r2SCAN+rVV10 gives trigonal NaCdIrCl6 (sodium cadmium iridium chloride) in P-31c an E_form of -1.3 eV atom⁻¹.
r2SCAN+U+rVV10 gives C10H26Co3N4O20P4 in P-1 an E_form of -0.9 eV atom⁻¹.
r2SCAN gives monoclinic KYP2S7 in P21/c an E_form of -1.1 eV atom⁻¹.
r2SCAN+rVV10 predicts that orthorhombic Y3Sb2Te in Immm has an E_form of -1.5 eV atom⁻¹.
r2SCAN gives monoclinic SrPd2InSn intermetallic in P21/m an E_form of -0.7 eV atom⁻¹.
r2SCAN+rVV10 gives monoclinic La6SbAs5 in C2/m an E_form of -1.8 eV atom⁻¹.
r2SCAN+U gives rhombohedral Ac6PuO12 (actinium plutonium oxide) in R-3 an E_form of -3.6 eV atom⁻¹.
r2SCAN+rVV10 predicts that orthorhombic LiTl2Cl3 (lithium thallium chloride) in Pnma has an E_form of -1.5 eV atom⁻¹.
r2SCAN predicts that rhombohedral Sc8C3O in R-3m has an E_form of -1.0 eV atom⁻¹.
r2SCAN gives monoclinic NaEu2AlP3 (sodium europium aluminum phosphide) in C2/m an E_form of -1.1 eV atom⁻¹.
r2SCAN+U gives orthorhombic Rb2VOF4 in Pna21 an E_form of -3.0 eV atom⁻¹.
r2SCAN predicts that orthorhombic Y2Ga intermetallic in Pmmn has an E_form of -0.5 eV atom⁻¹.